Computed values

Within hybrid DFT (HSE06), Sn(Hf) in hafnon (HfSiO4) (charge -1, spin 1/2, about D2d symmetry, nucleus: O with 1 Si at 1.61 Å, 1 Hf at 2.08 Å and 1 Sn at 2.39 Å, 2.39 Å from the atom with the most spin, mean of 4 alike) (remark: this charge is never the stable one) is found to have an isotropic ¹⁷O HFCC of -27.2 MHz, a uniaxial hyperfine constant b of the oxygen-17 nucleus (A∥ = a + 2b) of -6.38 MHz, a C_Q(¹⁷O) of -3.21 MHz, a η of 0.57, a net spin within the atom's Voronoi cell of 0.044 electrons and a spin-up minus spin-down s occupation in the atom's PAW sphere of 0.003 electrons. polar orthorhombic (Pca21) ZrO2 with V on 6.25% of the cation sites and N on 3.12% of the anion sites (stress-free, one quasi-random Zr30V2O62N2 cell, single domain, axis 1 the long one and 3 along the polarization as counted from fluorite) was studied in DFT (LDA) (remark: not checked against measurements), where its piezoelectric tensor component d31 equals -7.8 pm/V, its piezoelectric tensor component d32 equals -4.7 pm/V, its piezoelectric tensor component d15 equals -10.3 pm/V and its piezoelectric tensor component d24 equals 6.6 pm/V. nickel replacing one molybdenum atom 1.7 Å beneath the silicon-terminated (10-11) face of hexagonal MoSi2 was studied in BEEF-vdW on rescaled rev-vdW-DF2 geometries (remark: the same calculation in rev-vdW-DF2 missed its lab check on pure metals), where its substitutional defect formation energy E_f (μ_Ni from ferromagnetic bulk Ni, μ_Mo from bulk Mo) equals 0.99 eV and its segregation energy relative to the equivalent site 4.6 Å below the surface (negative if this site is favored) equals -0.68 eV. The etch reaction MgO(s) + 2 HCl(g) + N2H4(g) → MgCl2(N2H4)(g) + H2O(g) of MgO bulk phase (Fm-3m) was studied in HSE06-D3(BJ)//r²SCAN+rVV10 (remark: only r2SCAN+rVV10 has a lab check's verdict), where its overall energy of reaction per atom etched equals 0.29 eV.